Computed values

At the r2SCAN meta-GGA level, interstitial O2 in amorphous In-Zn-O (In:Zn = 1:2) (charge -1, as a superoxide ion, with O bonded to Zn at 2.08 Å, Zn at 2.15 Å, Zn at 2.49 Å, and O bonded to In at 2.22 Å, In at 2.47 Å) (remark: a learned potential made the glass) shows a bond length d(O-O) of 1.342 Å, a highest harmonic LVM wavenumber of the defect in a rigid host of 1051 cm-1 and a ⟨q_Bader⟩ of those O atoms of -0.47 e. According to r2SCAN meta-GGA, interstitial O2 in amorphous In-Zn-O (In:Zn = 2:1) (charge -1, as a superoxide ion, with O bonded to In at 2.51 Å, and O bonded to In at 2.38 Å, In at 2.42 Å, Zn at 2.43 Å) (remark: a learned potential made the glass) has a bond length d(O-O) of 1.327 Å, a highest harmonic LVM wavenumber of the defect in a rigid host of 1112 cm-1 and a ⟨q_Bader⟩ of those O atoms of -0.43 e. According to r2SCAN meta-GGA, interstitial oxygen in amorphous indium gallium zinc oxide (In:Ga:Zn = 5:1:6) (charge 0, as a peroxide ion, with O bonded to In at 2.17 Å, Zn at 2.21 Å, In at 2.55 Å, and O bonded to In at 2.13 Å, In at 2.38 Å, In at 2.41 Å) (remark: a learned potential made the glass) has a bond length d(O-O) of 1.502 Å, a highest harmonic LVM wavenumber of the defect in a rigid host of 842 cm-1 and a ⟨q_Bader⟩ of those O atoms of -0.72 e. According to r2SCAN meta-GGA, O_i defect in amorphous Ga-Zn oxide, cation ratio Ga:Zn = 2:1 (charge 0, as a peroxide ion, with O bonded to Ga at 1.89 Å, Zn at 2.10 Å, and O bonded to Ga at 1.95 Å, Zn at 2.16 Å, Zn at 2.22 Å) (remark: a learned potential made the glass) has a bond length d(O-O) of 1.503 Å, a highest harmonic LVM wavenumber of the defect in a rigid host of 867 cm-1 and a ⟨q_Bader⟩ of those O atoms of -0.71 e.